## vapor-phase oxidative addition (OA) step Pt(CH3)2 + GeH4 → PtH(GeH3)(CH3)2
ωB97X-D3(BJ) results
remark: a species has a lower, rearranged form; the bond is only partly broken in the product
Hirshfeld partial charge on Pt in the reaction product: 0.25 e